Simulation summary

compound & symmetry & method & result \\
\hline
CaRh$_2$Sb$_2$ & C2/m & DFT-r2SCAN & imaginary part of the interband dielectric function at 0.5 eV 22; imaginary part of the interband dielectric function at 0.75 eV 22; imaginary part of the interband dielectric function at 1 eV 18; imaginary part of the interband dielectric function at 1.25 eV 14; imaginary part of the interband dielectric function at 1.5 eV 14; imaginary part of the interband dielectric function at 2 eV 16 \\
InWO$_4$Cl & C2/m & DFT-r2SCAN & hole effective mass along b 2.9 m_0; effective mass of holes at 6° to the a-axis 8.7 m_0; hole effective mass at 6 degrees from the direction perpendicular to the ab plane 18 m_0 \\
Ti$_4$Fe$_5$Al & P4/mmm & DFT-r2SCAN & N_3d(E$_F$) of Ti in states/(eV·Ti atom) 0.097; N_3d(E$_F$) of Fe in states/(eV·Fe atom) 0.21; N_3p(E$_F$) of Al in states/(eV·Al atom) 0.13 \\
Bi$_2$(SO$_4$)$_3$ & C2/c & r²SCAN + spin-orbit coupling & r2SCAN band gap with spin-orbit coupling 3.73 eV \\
Ge$_2$MoF$_8$ & P$\bar{1}$ & r²SCAN+U+rVV10 & electric field gradient V$_{zz}$ at Ge -20.0 ×10²¹ V/m²; EFG asymmetry (Ge) 0.29; magnitude of the Ge quadrupole coupling constant 95.0 MHz; frequency of the uppermost Ge NQR line 15.7 MHz; electric field gradient V$_{zz}$ at Mo 10.5 ×10²¹ V/m²; EFG asymmetry (Mo) 0.49 \\
β-UO2(SO4) & P21/c & r²SCAN shifted to the HSE06 gap + spin-orbit coupling & index of refraction for a-polarized light (589 nm) 1.77; RI (λ = 589 nm, ⊥ ab plane) 1.79; index of refraction along b at a wavelength of 589 nm 1.82 \\
PtCu$_2$Au & P4/mmm & DFT-r2SCAN & density of states at the Fermi level 0.32 per eV per atom \\
NH$_4$BeF$_3$ & P2$_1$/c & r²SCAN+rVV10 & electron effective mass 0.61 m_0 \\
Ba$_2$La$_3$Sn$_4$ & P2$_1$/c & DFT-r2SCAN & electric field gradient V$_{zz}$ at Ba 7.60 ×10²¹ V/m²; EFG asymmetry (Ba) 0.37; magnitude of the Ba quadrupole coupling constant 43.4 MHz; frequency of the uppermost Ba NQR line 22.2 MHz \\
Tl$_2$Cu$_3$PdF$_{12}$ & C2 & r²SCAN shifted to the HSE06 gap & n(0) 1.81; ε$_{inf}$ 3.29; index of refraction at 589 nm 1.92; birefringence Δn at long wavelengths 0.123; Δn(589 nm) 0.206; Abbe number (ν$_d$) 8.1 \\
Th$_2$FeB$_{10}$ & Pbam & DFT-r2SCAN & ε′(633 nm) 7.8; imaginary part of the dielectric constant at a wavelength of 633 nm 12 \\
BaMg4In2 & R-3m & DFT-r2SCAN & ε′(633 nm) -3.0; imaginary part of the dielectric constant at a wavelength of 633 nm 29 \\